Computed values

Cu2B2S3Se in Pc, +3% uniaxial strain along [100] | r2SCAN | maximum first-shell bond length around sulfur: 1.990 Å | strain averaged over the two transverse directions: -0.716 %